{"formula": "IrCa₄O₆", "sg": "R-3c", "case": "P-for-O substitution (PO), doped with 8.33% phosphorus", "xc": "r²SCAN+D3(BJ)-ATM", "net magnetic moment of the simulation cell (spin only) [Bohr magnetons]": 1, "maximum spin magnetic moment on a single atom [Bohr magnetons]": 0.240}
{"formula": "Al₂SrP₂", "sg": "P6₃/mmc", "case": "Pb-for-Al substitution (PbAl), sublattice concentration 1/12", "xc": "HSE06", "calculated energy gap between occupied and unoccupied states [eV]": 0.000}
{"formula": "RhMg₂Sr(11-20)", "sg": "R3m", "case": "film thickness 6.9 Å", "xc": "HISS", "electronic density of states near the Fermi level (within about 0.2 eV) [states/eV per atom]": 0.472}
{"formula": "delta-MoN", "sg": "P63mc", "case": "Sc substituting for Mo (site 1 of 2), 1 in 16", "xc": "r2SCAN", "remark": "doubtful: a reported test of magnetic order or of stability may not show what is said of it", "avg. dopant–NN distance (6 neighbors) [angstrom]": 2.207}
{"formula": "CuIr(100)", "sg": "C2/m", "case": "film thickness 17.1 Å", "xc": "HSE06", "electronic density of states near the Fermi level (within about 0.2 eV) [states/eV per atom]": 0.737}
{"formula": "ordered Cd₀.₅Hg₀.₅S₀.₅Se₀.₅", "sg": "Pm", "case": "Mg-for-Cd substitution (MgCd) (site 1 of 2), sublattice concentration 1/8", "xc": "SG4", "remark": "doubtful: it includes the strain energy of another functional's geometry", "substitutional energy [eV]": -1.33}
{"formula": "BiS₂", "sg": "C2/m", "xc": "HSE06+D3", "mean atomic volume [Å³/atom]": 24.1}
{"formula": "LiTbSe2", "sg": "R-3m", "case": "(10-10) surface, 3.5 Å film", "xc": "PBEsol", "WF [eV]": 4.87}
{"formula": "NaFeP", "sg": "P4/nmm", "case": "(100) surface, 11.3 Å film", "xc": "PBEsol+DMFT", "calculated band gap [eV]": 0.00}
{"formula": "Ga4TeSe3", "sg": "P21/m", "case": "neutral Ga vacancy (site 1 of 4), 32-atom cell, from the pure elements", "xc": "r²SCAN+rVV10", "remark": "doubtful: it includes the strain energy of another functional's geometry", "defect formation enthalpy ΔH_f [eV]": 2.56}
{"formula": "Ta4Ga2N", "sg": "Pbam", "xc": "r2SCAN", "electronic density of states near the Fermi level (within about 0.4 eV) [states/eV per atom]": 0.360}
{"formula": "HgCu₂GeS₃Se", "sg": "Cm", "xc": "HSE06", "minimum interatomic distance [angstrom]": 2.245}
{"formula": "Cu₂SiS₃", "sg": "Fdd2", "case": "I-for-S substitution (IS) (site 3 of 3), sublattice concentration 1/12", "xc": "vdW-DF2", "remark": "doubtful", "calculated max. energy gap near E_F [eV]": 0.327, "lab value": "undoped Cu2SiS3 (phase not stated): band gap = 2.56 eV"}
{"formula": "CrNb₃", "sg": "Fm-3m", "case": "neutral antisite Nb on the Cr sublattice (NbCr), 32-atom host supercell, Nb-rich regime", "xc": "r2SCAN", "defect formation enthalpy ΔH_f [eV]": 0.17}
{"formula": "AlBiTe₃(010)", "sg": "P2₁/m", "case": "film thickness 4.1 Å", "xc": "HSE06", "EA [eV]": 3.49}
{"formula": "Mo₄Nb", "sg": "I4/m", "xc": "r2SCAN", "electronic density of states near the Fermi level (within about 0.4 eV) [states/eV per atom]": 0.508}
{"formula": "ordered BeSn₀.₅Ge₀.₅P₂", "sg": "I-4", "xc": "PBEsol", "elastic stiffness coefficient c33 [GPa]": 140.7, "elastic stiffness coefficient c44 [GPa]": 69.01, "Hill-averaged Poisson ratio": 0.224, "longitudinal sound speed in the polycrystalline material [km s⁻¹]": 6.521, "shear sound speed (polycrystalline) [km s⁻¹]": 3.890, "Debye temperature from elastic wave velocities [K]": 485.0}
{"formula": "ScPdCuSn", "sg": "F-43m", "case": "neutral H interstitial, 32-atom cell", "xc": "vdW-DF2", "electronic density of states near the Fermi level (within about 0.4 eV) [states/eV per atom]": 0.345}
{"formula": "TaCu2", "sg": "P6/mmm", "xc": "PET-OMat-S (machine-learned potential)", "elastic stiffness coefficient c44 [GPa]": 58.48, "Hill-averaged Poisson ratio": 0.277, "longitudinal sound speed in the polycrystalline material [km s⁻¹]": 4.829, "shear sound speed (polycrystalline) [km s⁻¹]": 2.680, "Debye temperature from elastic wave velocities [K]": 370.3}
{"formula": "GaCuZrS₃", "sg": "Cmcm", "case": "neutral antisite Cu on the S sublattice (CuS) (3-fold site), periodic cell with 36 atoms", "xc": "r2SCAN", "maximum host-atom displacement Δr_max [angstrom]": 0.736}
{"formula": "ordered W₀.₄Mo₀.₆S₁.₈Se₀.₂", "case": "neutral vacancy on the S sublattice (VS) (site 8 of 9) in a sheet, periodic cell with 30 atoms", "xc": "HISS", "calculated max. energy gap near E_F [eV]": 1.550, "calculated energy gap between occupied and unoccupied states [eV]": 1.550}
{"formula": "SrPt5Sb", "sg": "P-1", "xc": "HSE06", "electronic density of states near the Fermi level (within about 0.4 eV) [states/eV per atom]": 0.484}
{"formula": "Lu₃Te₂SeH₃", "sg": "R32", "xc": "WC", "remark": "doubtful", "effective mass of electrons [m_0]": 0.23}
{"formula": "Ag₃Rb₂CsP₂", "sg": "R-3m", "xc": "PBEsol", "mean atomic volume [Å³/atom]": 28.3}
{"formula": "B₄NP₂As(010)", "sg": "Cm", "case": "film thickness 7.6 Å", "xc": "HSE06", "remark": "doubtful: it includes the strain energy of another functional's geometry", "surface energy [J m⁻²]": 0.27}
{"formula": "Np₂NSb", "sg": "R-3m", "case": "C-for-N substitution (CN), doped with 14.3% carbon", "xc": "PBEsol", "lattice constant a [angstrom]": 3.312, "unit cell dimension c [angstrom]": 24.11, "avg. dopant–NN distance (6 neighbors) [angstrom]": 2.398, "per-atom volume change ΔV/V_0 [%]": -0.248}
{"formula": "CuNi₂Zr", "sg": "I4/mmm", "case": "neutral antisite Zr on the Ni sublattice (ZrNi), periodic cell with 32 atoms", "xc": "HSE06", "electronic density of states near the Fermi level (within about 0.4 eV) [states/eV per atom]": 0.375}
{"formula": "AlFe₃", "sg": "Fm-3m", "case": "Co-for-Fe substitution (CoFe) (next to 8 Fe), sublattice concentration 1/24", "xc": "r2SCAN", "substitutional energy [eV]": -0.17}
{"formula": "TiHfGe(10-10)", "sg": "P-62m", "case": "film thickness 6.1 Å", "xc": "r2SCAN", "WF [eV]": 3.99}
{"formula": "GdBaO₂", "sg": "R-3m", "xc": "HSE06", "remark": "doubtful: it includes the strain energy of another functional's geometry", "formation energy [eV/atom]": -2.73}
{"formula": "RuTlF6", "sg": "R-3", "case": "Co substituting for Ru, 1 in 4", "xc": "PBEsol+U", "remark": "doubtful", "calculated max. energy gap near E_F [eV]": 0.442}
{"formula": "ZnRh₃", "sg": "I4/mmm", "case": "neutral vacancy on the Zn sublattice (VZn), periodic cell with 32 atoms", "xc": "HSE06", "electronic density of states near the Fermi level (within about 0.4 eV) [states/eV per atom]": 0.619}